With DFT-r2SCAN, we obtain for CV₂ (P-3m1) (at a temperature of 600 K) a 100 × F_cubic/F_harmonic at classical thermal displacements of 17, a Γ_4ph as a percentage of Γ_total for heat-carrying phonons of 11 and a percentage of lattice thermal conductivity from wave-like tunnelling of 0.00.
With DFT-r2SCAN, we obtain for InS₆Y₃ (Pnnm) (at a temperature of 600 K) a 100 × F_cubic/F_harmonic at classical thermal displacements of 23, a Γ_4ph as a percentage of Γ_total for heat-carrying phonons of 16 and a percentage of lattice thermal conductivity from wave-like tunnelling of 44.
Calculations on Co₃F₄O₂ (P2₁/c) (at a temperature of 300 K) with r2SCAN+U yield a 100 × F_cubic/F_harmonic at classical thermal displacements of 19, a Γ_4ph as a percentage of Γ_total for heat-carrying phonons of 7 and a percentage of lattice thermal conductivity from wave-like tunnelling of 8.
Calculations on IKNiO₆ (P312) (at a temperature of 300 K) with DFT-r2SCAN yield a 100 × F_cubic/F_harmonic at classical thermal displacements of 13, a Γ_4ph as a percentage of Γ_total for heat-carrying phonons of 10 and a percentage of lattice thermal conductivity from wave-like tunnelling of 2.